DFT results

Within optPBE-vdW, MgAl2PbO6 [R3] is found to have a Θ<sub>D</sub> (elastic) of 597.4 K.
Within r²SCAN, Ta<sub>5</sub>Mn<sub>2</sub> [C2/m] is found to have a Θ<sub>D</sub> (elastic) of 315.6 K.
Within r²SCAN, MgB<sub>2</sub>S<sub>4</sub> [I4/m] is found to have a Θ<sub>D</sub> (elastic) of 453.7 K.
Within GGA-PBEsol, Mg<sub>3</sub>Hg<sub>2</sub>S<sub>5</sub> [I-4m2] is found to have a Θ<sub>D</sub> (elastic) of 228.3 K.
OsIn<sub>3</sub> [P4<sub>2</sub>/mnm] was studied in r²SCAN, where its Θ<sub>D</sub> (elastic) equals 288.2 K.
Ti3Bi2Sb [Cmcm] was studied in GGA-PBEsol, where its Θ<sub>D</sub> (elastic) equals 298.7 K.
Within r²SCAN, NbTa<sub>4</sub>Mo [C2/m] (cell parameters taken from NbW<sub>4</sub>Mo) is found to have a Θ<sub>D</sub> (elastic) of 297.3 K.
Cs<sub>2</sub>SrZn<sub>2</sub>S<sub>4</sub> [C2/m] was studied in GGA-PBEsol, where its Θ<sub>D</sub> (elastic) equals 226.1 K.